Computed values

When W migration by the interstitial mechanism in V2AlC (P63/mmc) is calculated with DFT (r2SCAN) (remark: a structure wasn't relaxed in its final electronic state), the μ(W) in the lowest-energy state is 0 μB, the defect relaxation volume in the ground state is 17.6 Å^3, the shortest W–Al interatomic distance in the most stable configuration is 2.57 angstrom and the shortest W–V interatomic distance in the most stable configuration is 2.72 angstrom.